Calculated properties

Formula; Symmetry; Case; Functional; Remark; Result
β1-Cu3Al; -; (110) facet, slab: large; r2SCAN; -; adsorption energy E_ads of O at the r2SCAN level -0.22 eV
Ta4HgC2PS2; P-6m2; (0001) surface, slab: large; r2SCAN; -; adsorption energy E_ads of O at the r2SCAN level 2.11 eV
Mn2Co3Pt7; P-3m1; (0001) surface, slab: large; r2SCAN; -; adsorption energy E_ads of O at the r2SCAN level 1.31 eV
Ni43Au14BeSi; #143; (0001) facet, slab: large; r2SCAN; -; "adsorption energy E_ads of O at the r2SCAN level 2.82 eV; OOH adsorption energy (r2SCAN) 4.46 eV; atomic oxygen adsorption energy minus OOH adsorption energy from the r²SCAN meta-GGA -1.63 eV"
TiPd4Zn3; I4/mmm; (114) surface; r2SCAN; -; "adsorption energy E_ads of O at the r2SCAN level -1.21 eV; CO adsorption energy (r2SCAN) -1.49 eV; atomic oxygen adsorption energy minus CO adsorption energy from the r²SCAN meta-GGA 0.27 eV"
Mo2N; I41/amd; (001) surface; r2SCAN; -; "adsorption energy E_ads of O at the r2SCAN level -0.70 eV; adsorption energy E_ads of N at the r2SCAN level -0.59 eV; r²SCAN adsorption energy difference ΔE_N* − ΔE_O* 0.10 eV"
TiW2Au; #129; (001) facet; r2SCAN; -; "adsorption energy E_ads of O at the r2SCAN level 0.12 eV; OH adsorption energy (r2SCAN) -0.11 eV; atomic oxygen adsorption energy minus OH adsorption energy from the r²SCAN meta-GGA 0.23 eV"
Co2RhPt; #123; (111) facet; r2SCAN; -; adsorption energy E_ads of O at the r2SCAN level 0.01 eV
NiIrSi; F-43m; -; r2SCAN; −0.22 eV on another face; adsorption energy E_ads of O at the r2SCAN level 0.45 eV
NaSc2Ti4Nb4N11; P63mc; (0001) surface; r2SCAN; -; adsorption energy E_ads of O at the r2SCAN level -0.64 eV
PtAg2; #63; (010) facet, slab: large; r2SCAN; -; "adsorption energy E_ads of O at the r2SCAN level 1.66 eV; OH adsorption energy (r2SCAN) 0.87 eV; atomic oxygen adsorption energy minus OH adsorption energy from the r²SCAN meta-GGA 0.79 eV"
Ni2Pt; #71; (101) facet, slab: large; r2SCAN; -; adsorption energy E_ads of O at the r2SCAN level 0.66 eV